formula	case	functional	remark	quadrupole coupling C_Q of ¹⁷O [MHz]
amorphous InGaZnO4 with a low mass density of 5.53 g cm⁻³	O atom (bonded to 2 Ga and 1 Zn; 2.62 Å from the defect) at interstitial H (charge -1; as a hydroxyl; nearest metals Zn at 2.4 Å, Ga at 2.4 Å, Ga at 2.5 Å, Ga at 2.6 Å and In at 2.7 Å)	HSE06 on r²SCAN geometries	such values missed their lab check; a learned potential made the glass; metals trap two of the electrons, and in HSE06 such forms are almost never as stable as charge +1; includes a lasting rearrangement of the glass	5.43